Calculated properties

## Rh$_4$Ru$_2$Zr$_3$B$_6$ (space group P1, triclinic)
r2SCAN results
remark: the magnetic order is undecided
net magnetic moment: 0.02 μB per atom

## Al$_8$Ag$_4$Cu (space group I4mm, tetragonal)
r2SCAN+rVV10 results
net magnetic moment: 0.00 μB per atom

## cubic ordered Rb0.5K0.5Au (space group Fm-3m)
r2SCAN+rVV10 results
net magnetic moment: 0.00 μB per atom

## IrRe$_3$Y$_2$ (space group P6$_3$/mmc, hexagonal)
r2SCAN results
net magnetic moment: 0.00 μB per atom

## cadmium tin diphosphide chalcopyrite
LDA results
net magnetic moment: 0.00 μB per atom

## IrPtBa$_2$N$_2$ (space group P4/mmm, tetragonal)
PBEsol results
net magnetic moment: 0.00 μB per atom

## KB$_2$F$_7$ (space group Pc, monoclinic)
r2SCAN+rVV10 results
net magnetic moment: 0.00 μB per atom

## Tl2CoPt3Se6 (space group P-3m1)
r2SCAN results
net magnetic moment: 0.00 μB per atom

## TiZr$_2$N$_3$ (space group I4/mmm, tetragonal)
PBE results
net magnetic moment: 0.00 μB per atom

## CsTlN$_2$O$_6$ (space group R3m, rhombohedral)
r2SCAN results
net magnetic moment: 0.00 μB per atom

## Bi$_3$Ba$_2$KO$_9$ (space group P$\bar{3}$m1, trigonal)
r2SCAN results
net magnetic moment: 0.00 μB per atom

## InCl (space group Cmcm)
vdW-DF-cx results
net magnetic moment: 0.00 μB per atom

## SrSi2B2O8 (space group Pnma)
r2SCAN+rVV10 results
net magnetic moment: 0.00 μB per atom

## 3R-molybdenum(IV) sulfide (space group R3m, rhombohedral)
r2SCAN+D4 results
net magnetic moment: 0.00 μB per atom

## Ag$_2$Pd$_2$Lu$_3$La$_2$ (space group Cmmm, orthorhombic)
r2SCAN results
remark: the magnetic order is undecided
net magnetic moment: 0.03 μB per atom

## CuNi3O4 (space group I4/mmm)
r2SCAN results
net magnetic moment: 0.00 μB per atom

## HfSb (space group Cmcm, orthorhombic)
r2SCAN results
net magnetic moment: 0.00 μB per atom

## Ta$_2$SrBa$_3$O$_9$ (space group P6$_3$/m, hexagonal)
r2SCAN+rVV10 results
net magnetic moment: 0.00 μB per atom

## mercury(I) molybdate (space group Cmcm, orthorhombic)
r2SCAN results
net magnetic moment: 0.00 μB per atom

## Ba2CdZnO4 (space group Cm)
r2SCAN results
net magnetic moment: 0.00 μB per atom

## V$_3$K$_5$F$_{20}$ (space group P$\bar{1}$, triclinic)
r2SCAN+rVV10 results
net magnetic moment: 0.00 μB per atom

## Al$_2$Pd$_5$La (space group I4/mmm, tetragonal)
r2SCAN results
net magnetic moment: 0.00 μB per atom

## NbS$_2$Cl$_2$ (space group C2/m, monoclinic)
r2SCAN+D4 results
net magnetic moment: 0.00 μB per atom

## TaRh2B2 (space group P31)
r2SCAN results
net magnetic moment: 0.00 μB per atom

## TcY$_2$LiH$_6$ (space group Fm$\bar{3}$m, cubic)
r2SCAN results
remark: the magnetic order is undecided
net magnetic moment: 0.00 μB per atom

## HgPb5Bi2 (space group I4/mmm)
r2SCAN results
net magnetic moment: 0.00 μB per atom

## Pt$_4$HgS$_5$ (space group C2/c, monoclinic)
r2SCAN+rVV10 results
net magnetic moment: 0.00 μB per atom

## Sn$_3$Sr$_2$Li (space group Pmmn, orthorhombic)
PBE results
net magnetic moment: 0.00 μB per atom

## BaIr2 (space group P6/mmm)
r2SCAN+rVV10 results
net magnetic moment: 0.00 μB per atom

## Tl$_2$GeI$_4$ (space group P$\bar{6}$2m, hexagonal)
r2SCAN+rVV10 results
net magnetic moment: 0.00 μB per atom

## CoAsO$_4$ (space group Cmmm, orthorhombic)
r2SCAN results
net magnetic moment: 0.00 μB per atom

## Ir$_2$ZrGdH$_4$ (space group Amm2, orthorhombic)
r2SCAN results
remark: the magnetic order is undecided
net magnetic moment: 0.00 μB per atom